{"formula": "Ni5P4", "sg": "P63mc", "xc": "r2SCAN", "interband imaginary permittivity ε″ at 3 eV": 13, "interband imaginary permittivity ε″ at 5 eV": 9.9}
{"formula": "orthorhombic VIBr3", "sg": "Pmn21, no. 31", "xc": "r²SCAN+U+rVV10 shifted to the HSE06 gap", "long-wavelength limit of the optical refractive index n_∞": 2.14, "electronic dielectric constant": 4.57, "real refractive index (589 nm)": 2.15, "long-wavelength birefringence": 0.143, "birefringence at 589 nm": 0.566, "direct absorption onset at α = 1 μm⁻¹ [eV]": 1.76}
{"formula": "orthorhombic Y2In5Ge", "sg": "Pmmm, no. 47", "xc": "r2SCAN", "K_0 [GPa]": 63}
{"formula": "monoclinic K2Fe(HPO4)(H2PO4)F2", "sg": "P21, no. 4", "xc": "r²SCAN+U", "effective mass of electrons [m_0]": 33.00}
{"formula": "tetragonal ZrRh3Al2", "sg": "P4/mmm, no. 123", "xc": "r2SCAN", "formation enthalpy [eV per atom]": -1.0}
{"formula": "tetragonal Ti2VAu", "sg": "P42/mmc, no. 131", "xc": "r2SCAN", "shortest Ti–Ti distance [Å]": 2.50, "shortest V–V distance [Å]": 2.52, "Ti–Au nearest-neighbor distance [Å]": 2.81}
{"formula": "orthorhombic Nb4Mo11B20", "sg": "Immm, no. 71", "xc": "r2SCAN", "shortest B–B distance [Å]": 1.79, "Mo–B nearest-neighbor distance [Å]": 2.29, "Nb–B nearest-neighbor distance [Å]": 2.40}
{"formula": "La2Pt3AlSn4", "sg": "P-4m2", "xc": "r2SCAN", "magnitude of e²qQ/h at the Al site [MHz]": 7.70, "highest NQR transition frequency for Al [MHz]": 2.31}
{"formula": "hexagonal UCuSn", "sg": "P63/mmc, no. 194", "xc": "r2SCAN", "formation enthalpy [eV per atom]": -0.2}
{"formula": "triclinic BaSr2Ge3O9", "sg": "P-1, no. 2", "xc": "r2SCAN", "elastic constant C44 [GPa]": 29.8, "elastic constant C55 [GPa]": 25.2, "elastic constant C66 [GPa]": 34.3, "elastic constant C14 [GPa]": -2.8, "elastic constant C15 [GPa]": 5.9, "elastic constant C16 [GPa]": -4.8}
{"formula": "monoclinic HgCdSe2", "sg": "Cm, no. 8", "xc": "r²SCAN+rVV10", "average volume per atom [Å^3/atom]": 29}
{"formula": "orthorhombic Na3CuH4", "sg": "Pmn21, no. 31", "xc": "r2SCAN", "average volume per atom [Å^3/atom]": 13}